DFT results

EuSrTe2 [R-3m, #166]; r2SCAN+rVV10; absorption cross section per unit volume of a small sphere in water from 400 to 700 nm: 2.8 μm²/μm³; absorption cross section per unit volume of a small sphere in water from 700 to 1350 nm: 2.2 μm²/μm³
IrRh2Se6 [C2/m, #12]; r2SCAN meta-GGA; DOS at E_F: 0.20 per eV per atom